Simulation summary

* Cs$_{2}$Cd$_{2}$SPo$_{2}$ in C2/m, no. 12: DD-RSH-CAM computed widest gap near the Fermi level 2.147 eV, computed gap between filled and empty levels 2.147 eV
* BaCuAsS$_{4}$ in I$\bar{4}$, no. 82, Se replacing S, 25% Se doping: DFT (PBEsol) computed widest gap near the Fermi level 0.836 eV, computed gap between filled and empty levels 0.836 eV